Computed values

Ag2 Cl8 Na4 Sn1 [I4/mmm] was studied in r2SCAN+rVV10, where its V/N equals 23.1 Å^3/atom.
Within DFT (r2SCAN), Ir3 Mo1 Os1 [C2/m] (no spin) is found to have a density of 20.02 g cm⁻³, a cohesive energy Ec of 7.28 eV per atom and a Fermi-level density of states of 0.609 per eV per atom.
Within DFT (r2SCAN), Bi2 O8 Te1 Ti1 [P-1] is found to have a calculated min. direct gap of 2.78 eV.
The (001) face of Al2 Be1 O6 Si1 [P21/c] was studied in DFT (r2SCAN), where its surface energy σ equals 1.50 J/m².
α-B2O3 [P3121] was studied in DFT (r2SCAN), where its heat of formation equals -2.54 eV per atom. As measured, it has a formation enthalpy of -1272 kJ/mol, or -2.637 eV/atom (hexagonal).
Mg8 Sb16 Sn7 Tc1 [P-4] was studied in r2SCAN+rVV10, where its density equals 4.72 g cm⁻³, its ΔE vs. competing phases equals 105 meV/atom and its cohesive energy Ec equals 2.94 eV per atom.
Sc1 Te2 Zr2 [I4/mmm] was studied in r2SCAN+rVV10, where its V/N equals 25.7 Å^3/atom.
Within hybrid DFT (HSE06), Ca1 Mn1 Nb1 O6 Y1 [Pc] is found to have a calculated VBM–CBM gap of 3.35 eV.
Within r2SCAN+rVV10, Ac1 Cl1 F5 I1 Pb2 [C2] is found to have a bulk modulus B of 46 GPa.
ordered Na0.4Li1.6O [I4/mmm] was studied in DFT (r2SCAN), where its bulk modulus B equals 80 GPa.
The (10-12) face of Be1 Cu7 Sc4 [P-3m1] was studied in DFT (r2SCAN), where its surface energy σ equals 1.59 J/m².
Be6 Hg32 Ru1 Sb1 Se40 [P2] was studied in r2SCAN+rVV10, where its total magnetic moment per atom equals 0.00 μB/atom.
Within hybrid DFT (HSE06), H1 Mg1 P1 [P42/mbc] is found to have a calculated VBM–CBM gap of 3.05 eV.
The (001) face of Ge3 Ni12 Se2 [I-4m2] (no spin) was studied in r2SCAN+rVV10, where its surface energy σ equals 0.45 J/m².
Within DFT (r2SCAN), the (111) surface of BeIn2O4 [Pnma] (remark: may be polar) is found to have a surface energy σ of 1.52 J/m².
Ge1 O6 Zr2 [P321] was studied in DFT (r2SCAN), where its V/N equals 11.5 Å^3/atom.
Within DFT (r2SCAN), the (01-15) face of C12 Ca3 N8 Sr1 Zr16 [R-3m] (remark: on the Ca2Zr8C6N3 side of (01−15), nearest to Ca and N) is found to have a r2SCAN E_act for NH3_ads dissociation of 0.44 eV, an ETS for NH3 dissociation in r2SCAN of -0.34 eV and a NH3 dissociated-state energy with the fragments next to each other (r2SCAN meta-GGA) of -1.12 eV.
Ga(NH2)F2 [Cc] was studied in vdW-DF3-opt2, where its density equals 3.81 g cm⁻³ and its ΔE vs. competing phases equals 25 meV/atom.
Within DFT (r2SCAN), the (10-1) surface of La8LuSc7SbAsSe12S8Br2 [P1] is found to have a surface energy σ of 0.61 J/m².
Co1 Fe4 Sb2 Te2 [Cm] was studied in DFT (r2SCAN), where its heat of formation equals 0.01 eV per atom.
Cl12 Cr2 In3 K1 V1 [P1] was studied in DFT (r2SCAN), where its density equals 3.47 g cm⁻³ and its cohesive energy Ec equals 3.29 eV per atom.
Bi1 O6 Sc1 Sr2 [P21/c] was studied in r2SCANh, where its heat of formation equals -2.67 eV per atom.
The H_{i} defect in B1 Cu1 S2 [I-42d] was studied in the study of a defect (r2SCAN+rVV10, against HSE06's band edges), where its E_form (mid-gap Fermi level, growth conditions favoring the defect) equals 2.13 eV and its defect formation energy of interstitial hydrogen in the +1 charge state for EF at the top of the valence band equals 1.24 eV.
Pt2CoGa [P2/m] was studied in DFT (r2SCAN), where its heat of formation equals -0.39 eV per atom.